With r2SCAN+rVV10, we obtain for a Pca2_1 HfO$_{2}$ (001) slab in vacuum (2 cation layers) (polar axis along c, 2 H$_{2}$O adsorbed on each surface and 1 H⁺ transferred from the positive to the negative surface per 26 Å² cell) (remark: not checked against measurements; sensitive to the arrangement of H; the k-mesh can miss a band edge) an ionisation energy (polarization's positive face) of 5.97 eV, an ionisation energy (polarization's negative face) of 6.11 eV, an electron affinity (polarization's positive face) of 0.93 eV, an electron affinity (polarization's negative face) of 1.08 eV and a calculated band gap (counting any surface states) of 5.03 eV. With r2SCAN+rVV10, we obtain for a Pca2_1 Hf$_{0.5}$Zr$_{0.5}$O$_{2}$ (100) slab in vacuum (6 cation layers) (polar axis c, Hf and Zr in alternate planes, with 1 × (3 O replaced by 2 N) on each face per 26 Å² cell) (remark: the same calculation in HSE06 missed its lab check; the k-mesh can miss a band edge) an ionisation energy (from the bulk band edge, polarization's positive face) of 7.91 eV and an ionisation energy (from the bulk band edge, polarization's negative face) of 8.17 eV.